DFT results

With r²SCAN+SOC, we obtain for a CuMoPt₂(110) slab (space group P4/mmm, #123) (3.9 Å thin film) (remark: doubtful: it includes the strain energy of another functional's geometry) a surface energy of 2.35 J/m2. Calculations on a neutral Ni-on-In antisite in NiAgIn4 (space group P4/mmm) (24-atom cell, from the pure elements) with PBEsol (remark: doubtful) yield a formation energy of 1.14 eV. With r2SCAN, we obtain for a nickel-for-copper substitution in AlCoCu (space group F4̄3m, #216) (1/16 substitution) (remark: doubtful: the cells may be in different spin or electronic states, so their differences needn't come from the stated change) a substitution energy of -5.79 eV. With HSEsol, we obtain for a neutral lanthanum-on-copper antisite (4-fold site) in CaCu₄La₂Si₄ (space group Immm, #71) (33 atoms/cell) a density of states within about 0.4 eV of the Fermi level of 0.366 states/eV per atom. Calculations on a neutral vacant sulfur site (site 1 of 3) in Pb₈S₅Se₃ (space group P1̄, #2) (32 atoms/cell) with r2SCAN yield a mean outward shift of the defect site's first shell of neighbours of -0.050 Å and a largest shift of a host atom of 0.063 Å. With r2SCAN, we obtain for AgIrMo₂Ru₁₀W₂ (space group Imm2, #44) a volume of 14.2 Å³/atom. With PBEsol, we obtain for a F₅NiY(110) slab (space group C2/c, #15) (10.1 Å thin film) (remark: not the ground state) a largest spin moment on one atom of 1.671 μB. Calculations on Co₈Mn₃Si₅ (space group Pm3̄m, #221) with PBEsol yield a largest spin moment on one atom of 3.034 μB. With PBEsol, we obtain for AsSb₄Y₅ (space group I4/mmm, #139) a density of states within about 0.2 eV of the Fermi level of 0.146 states/eV per atom, a shear modulus (Hill average) of 39.86 GPa, a Young's modulus (Hill average) of 99.98 GPa, an elastic constant C11 of 117.5 GPa, an elastic constant C12 of 66.65 GPa and an elastic constant C13 of 18.20 GPa. Calculations on a CLa₃Sb(101̄0) slab (space group P6₃/mmc, #194) (12.1 Å thin film) with r2SCAN yield a mean distance to the nearest neighbour of 2.735 Å, a distance between the film's outermost nuclei of 10.21 Å and a shortest distance between two atoms of 2.507 Å. With PBEsol, we obtain for a neutral vacant gallium site (next to 1 In, 2 Se and 1 Te) in a sheet of GaIn₂Se₂Te (36 atoms/cell) (remark: doubtful) a work function of 5.46 eV. With r2SCAN, we obtain for a thin (101̄1)-oriented layer of MgZr₂ (ca. 14 Å thick, outermost magnesium exchanged for indium) a density of states within about 0.2 eV of the Fermi level of 0.992 states/eV per atom. Calculations on AgBiSTe (space group P4/nmm) with HSE06 yield a calculated band gap of 0.00 eV. With PBEsol, we obtain for MgBeSi2AsP3 (space group P1) a shear modulus (Hill average) of 43.71 GPa, a Young's modulus (Hill average) of 111.3 GPa, a highest zone-centre vibration of the computed cell of 522.9 cm⁻¹, an energy of mixing from MgBeSi2As4 and MgBeSi2P4 in the I-4 structure of 2.637 meV/atom, a Poisson's ratio (Hill average) of 0.274 and a longitudinal speed of sound in a polycrystal of 7.105 km/s. With mBEEF, we obtain for a gold-for-nickel substitution in IrNi (space group R3̄m, #166) (1/16 substitution) a density of states within about 0.4 eV of the Fermi level of 1.198 states/eV per atom. With PBEsol, we obtain for a HgS₃Se₂Zn₄(100) slab (space group Imm2, #44) (7.9 Å thin film) a calculated smallest direct gap of 1.469 eV.